DFT results

Within r2SCAN+rVV10 with HSE06 band edges, an Al monovacancy in YMgAlSe₄ (Imma, No. 74) (in the growth regime where the defect forms most readily) (remark: further charges may be stable) is found to have a formation energy with Fermi level in mid gap of 2.40 eV.